DFT results

Within r²SCAN, Zn substituting for Ga (site 2 of 2) in InGa2BP4 in R3m (1 in 8) is found to have a lattice constant a of 3.759 Å, a lattice constant c of 37.78 Å, a mean distance from the doped site to its 4 nearest neighbours of 2.305 Å and a change in volume per atom of -0.574 %.

Ba$_{2}$NCl in R$\bar{3}$m was studied in r²SCAN, where its lattice constant a equals 4.103 Å and its lattice constant c equals 22.88 Å.

YZn$_{6}$Ga$_{2}$ in P4/mmm was studied in r²SCAN, where its lattice constant a equals 4.035 Å and its lattice constant c equals 8.991 Å.

Within r2SCAN+D3(BJ), a Se$_\text{Te}$ center in GeBiTe$_{3}$ in P$\bar{3}$1m (sublattice concentration 1/18) is found to have a lattice constant a of 7.333 Å, a lattice constant c of 7.434 Å, a mean distance from the doped site to its nearest neighbour of 2.373 Å and a change in volume per atom of -0.892 %.

ScPd$_{4}$ZnGa$_{2}$ in Immm was studied in r²SCAN, where its lattice constant a equals 6.212 Å, its lattice constant b equals 6.333 Å, its lattice constant c equals 12.30 Å, its density equals 9.270 g/cm³, its mean distance to the nearest neighbour equals 2.675 Å and its mean distance from Ga to its 8 nearest neighbours equals 2.680 Å.

Y$_{2}$ScAu$_{2}$ in P4/mbm was studied in r²SCAN, where its lattice constant a equals 8.000 Å and its lattice constant c equals 3.755 Å.

Within r²SCAN, a Ga$_\text{B}$ center in a sheet of BSe (sublattice concentration 1/32) is found to have a lattice constant a of 3.278 Å, a height between the outermost atoms of 3.779 Å, a mean distance from the doped site to its nearest neighbour of 1.993 Å and a change in area per atom of 1.023 %.

Within r²SCAN, a Hf$_\text{Zr}$ center in ZrIrIn$_{5}$ in P4/mmm (sublattice concentration 1/4) is found to have a lattice constant a of 4.575 Å, a lattice constant c of 7.289 Å, a mean distance from the doped site to its 14 nearest neighbours of 3.233 Å and a change in volume per atom of -0.164 %.